crystal & case & method & remark & result \\
\hline
amorphous MoO3 with 4.1 × 10¹⁴ OH/cm² (model of Mo native oxide) & reaction MoO2Cl2 → MoO2Cl* + Cl*, 1.46 nm² supercell, gas pressure 10 Pa & transition-state theory on HSE06-D3(BJ)//r2SCAN+rVV10 & r2SCAN+rVV10 missed its lab check on sticking probabilities; a lower path may exist; from a constrained structure, not a true saddle; one patch of a glass that a learned potential made; the product can fall back, so it assumes a further step that takes 1 s; the product isn't quite the equation's; with estimated vibrations & log10 of net reaction events per site per second at 150 °C, disregarding competing reactions -9.8; log10 of net reaction events per site per second at 250 °C, disregarding competing reactions -10.6; log10 of net reaction events per site per second at 350 °C, disregarding competing reactions -11.0; log10 of net reaction events per site per second at 450 °C, disregarding competing reactions -11.4 \\
bare W(110) & reaction MoF6 → MoF5* + F* at a full inhibitor layer of bis(dimethylamino)dimethylsilane (bound by SiMe2(NMe2)2 → SiC4H12N* + C2H6N*; 1.3 per nm²), 1.48 nm² cell, gas at 10 Pa & transition-state theory on optB88-vdW//r2SCAN+rVV10 & not checked against measurements; an unconfirmed saddle; other bonds change too; the inhibitors move aside, over an unknown barrier; with estimated vibrations & log10 of net reaction events per site per second at 250 °C, disregarding competing reactions 4.2; log10 of net reaction events per site per second at 400 °C, disregarding competing reactions 4.1; log10 of net reaction events per site per second at 550 °C, disregarding competing reactions 4.1 \\
amorphous Al2O3 with 7.2 OH/nm² & reaction O-[C3H9Si]* + MoO2Br2 → O-MoO2Br* + [C3H9Si]Br at a full inhibitor layer of (dimethylamino)trimethylsilane (bound by SiMe3(NMe2) + H* → SiC3H9* + C2H7N; 2.7 per nm²), less one molecule per cell,, 1.11 nm² supercell, gas pressure 10 Pa & transition-state theory on HSE06-D3(BJ)//r2SCAN+rVV10 & not checked against measurements; one patch of a glass that a learned potential made; the slab has a lower form; with estimated vibrations & log10 of net reaction events per site per second at 250 °C, disregarding competing reactions -2.7; log10 of net reaction events per site per second at 400 °C, disregarding competing reactions -0.5; log10 of net reaction events per site per second at 550 °C, disregarding competing reactions -0.4 \\
SiOCH model surface of methylated a-SiO2 (2.8 Si-CH3/nm², 1.4 OH/nm²) & reaction C5H9O2* + H2 → tBuCOOH + H* at a full inhibitor layer of pivalic acid (bound by tBuCOOH + OH* → C5H9O2* + H2O; 0.7 per nm²), 1.45 nm² supercell, gas pressure 10 Pa & transition-state theory on ωB97M-V//r2SCAN+rVV10 & r2SCAN+rVV10 missed its lab check on layers' densities and losses; one patch of a glass that a learned potential made; the slab may have a lower form & log10 of net reaction events per site per second at 150 °C, disregarding competing reactions -20.8; log10 of net reaction events per site per second at 250 °C, disregarding competing reactions -16.4; log10 of net reaction events per site per second at 350 °C, disregarding competing reactions -13.4; log10 of net reaction events per site per second at 450 °C, disregarding competing reactions -11.3 \\
Cu2O(100) with 5.6 bridging OH per nm² (a model of copper's native oxide) & reaction Ru(EtCp)2 → C14H17Ru* + H* (by C-H scission, and then H2O leaves to the gas; Ru(EtCp)2 = bis(ethylcyclopentadienyl)ruthenium) at a full inhibitor layer of acetylacetone (enol) (bound by Hacac + OH* → C5H7O2* + H2O; 2.8 per nm²), less one molecule per cell,, 1.43 nm² cell, gas at 10 Pa & transition-state theory on r2SCAN+rVV10 & not checked against measurements; with estimated vibrations & log10 of net reaction events per site per second at 150 °C, disregarding competing reactions -8.0; log10 of net reaction events per site per second at 250 °C, disregarding competing reactions -6.6; log10 of net reaction events per site per second at 350 °C, disregarding competing reactions -5.7 \\
hydroxylated m-ZrO2(-111) with 4.5 bridging OH/nm² & reaction O-H* + MoO2Cl2 → O-MoO2Cl* + HCl at a full inhibitor layer of butylphosphonic acid (bound by BuPO3H2 + OH* → PC4H10O3* + H2O; 4.5 per nm²), less one molecule per cell,, 1.33 nm² supercell, gas pressure 10 Pa & transition-state theory on HSE06-D3(BJ)//r2SCAN+rVV10 & not checked against measurements; from a constrained structure, not a true saddle; the reference layer relaxed to a lower form; with estimated vibrations & log10 of net reaction events per site per second at 250 °C, disregarding competing reactions -4.1; log10 of net reaction events per site per second at 400 °C, disregarding competing reactions -3.5; log10 of net reaction events per site per second at 550 °C, disregarding competing reactions -3.1 \\
clean (110) surface of molybdenum & reaction [C4H9S]* + GaMe3 → Me* + [C4H9S]GaMe2 (GaMe3 = trimethylgallium) at a full inhibitor layer of butanethiol (bound by BuSH → C4H9S* + ½ H2; 5.9 per nm²), 1.54 nm² supercell, gas pressure 10 Pa & transition-state theory on rev-vdW-DF2//r2SCAN+rVV10 & not checked against measurements; a higher saddle may lie on the way; from a constrained structure, not a true saddle; other bonds change too; with estimated vibrations & log10 of net reaction events per site per second at 150 °C, disregarding competing reactions -28.9; log10 of net reaction events per site per second at 250 °C, disregarding competing reactions -23.6; log10 of net reaction events per site per second at 350 °C, disregarding competing reactions -20.0 \\
amorphous Si3N4 with 4.3 NH2 and 4.3 NH per nm² & reaction [C11H19O2]* + HfCl4 → Cl* + [C11H19O2]HfCl3 at a full inhibitor layer of 2,2,6,6-tetramethyl-3,5-heptanedione (enol) (bound by Hthd + NH2* → C11H19O2* + NH3; 1.7 per nm²), 1.16 nm² cell, gas at 10 Pa & transition-state theory on rev-vdW-DF2//r2SCAN+rVV10 & not checked against measurements; from a constrained structure, not a true saddle; its edge-sharing tetrahedra may be unusually reactive; one patch of a glass that a learned potential made; the final products' energy is unknown; the slab has a lower form; with estimated vibrations & log10 of net reaction events per site per second at 150 °C, disregarding competing reactions -36.1; log10 of net reaction events per site per second at 250 °C, disregarding competing reactions -29.5; log10 of net reaction events per site per second at 350 °C, disregarding competing reactions -25.1 \\
clean (111) surface of platinum & reaction MoOF4 → MoF4* + O*, 1.07 nm² supercell, gas pressure 10 Pa & transition-state theory on rev-vdW-DF2//r2SCAN+rVV10 & this method missed its lab check on sticking probabilities; its electronic state is in doubt; the product can fall back, so it assumes a further step that takes 1 s; with estimated vibrations & log10 of net reaction events per site per second at 150 °C, disregarding competing reactions -16.6; log10 of net reaction events per site per second at 250 °C, disregarding competing reactions -15.7; log10 of net reaction events per site per second at 350 °C, disregarding competing reactions -15.1; log10 of net reaction events per site per second at 450 °C, disregarding competing reactions -14.6 \\
amorphous HfO2 with 6.7 OH/nm² & reaction O-H* + HfCp(OMe)3 → O-Hf(C5H5)(OMe)2* + MeOH (HfCp(OMe)3 = (cyclopentadienyl)trimethoxohafnium) at a full inhibitor layer of bis(dimethylamino)dimethylsilane (bound by SiMe2(NMe2)2 + H* → SiC4H12N* + C2H7N; 1.7 per nm²), less one molecule per cell,, 1.19 nm² supercell, gas pressure 10 Pa & transition-state theory on ωB97M-V//r2SCAN+rVV10 & not checked against measurements; one patch of a glass that a learned potential made; with estimated vibrations & log10 of net reaction events per site per second at 150 °C, disregarding competing reactions 4.1; log10 of net reaction events per site per second at 250 °C, disregarding competing reactions 4.1; log10 of net reaction events per site per second at 350 °C, disregarding competing reactions 4.1 \\
clean (111) surface of copper & reaction [C4H9S]* + Ru(tmm)(CO)3 → [C4H9S]Ru(tmm)(CO)2* + CO (Ru(tmm)(CO)3 = tricarbonyl(trimethylenemethane)ruthenium) at a full inhibitor layer of butanethiol (bound by BuSH → C4H9S* + ½ H2; 6.1 per nm²), less one molecule per cell,, 1.48 nm² supercell, gas pressure 10 Pa & transition-state theory on optB88-vdW//r2SCAN+rVV10 & not checked against measurements; a higher saddle may lie on the way; from a constrained structure, not a true saddle; with estimated vibrations & log10 of net reaction events per site per second at 150 °C, disregarding competing reactions -26.6; log10 of net reaction events per site per second at 250 °C, disregarding competing reactions -21.6; log10 of net reaction events per site per second at 350 °C, disregarding competing reactions -18.2 \\
clean TiN(100) & reaction RuCp2 → C10H9Ru* + H* (by C-H scission, with the H going to the surface's N; RuCp2 = bis(cyclopentadienyl)ruthenium) at a full inhibitor layer of butylphosphonic acid (bound by BuPO3H2 → PC4H10O3* + ½ H2; 5.6 per nm²), 1.78 nm² supercell, gas pressure 10 Pa & transition-state theory on rev-vdW-DF2//r2SCAN+rVV10 & not checked against measurements; a surface atom is drawn up, over an unknown barrier; from a constrained structure, not a true saddle; its electronic state is in doubt; the final products' energy is unknown; with estimated vibrations & log10 of net reaction events per site per second at 150 °C, disregarding competing reactions -169.9; log10 of net reaction events per site per second at 250 °C, disregarding competing reactions -137.4; log10 of net reaction events per site per second at 350 °C, disregarding competing reactions -115.2 \\
clean (0001) surface of ruthenium & reaction Ru(EtCp)2 → C14H17Ru* + H* (by C-H scission; Ru(EtCp)2 = bis(ethylcyclopentadienyl)ruthenium) at a full inhibitor layer of (dimethylamino)trimethylsilane (bound by SiMe3(NMe2) → SiC5H14N* + ½ H2; 1.9 per nm²), 1.57 nm² supercell, gas pressure 10 Pa & transition-state theory on optB88-vdW//r2SCAN+rVV10 & not checked against measurements; assumes that the H is carried off; from a constrained structure, not a true saddle; the inhibitors move aside, over an unknown barrier; the top may be a constrained point on the way into the layer; with estimated vibrations & log10 of net reaction events per site per second at 150 °C, disregarding competing reactions 0.9; log10 of net reaction events per site per second at 250 °C, disregarding competing reactions 0.4; log10 of net reaction events per site per second at 350 °C, disregarding competing reactions 0.1 \\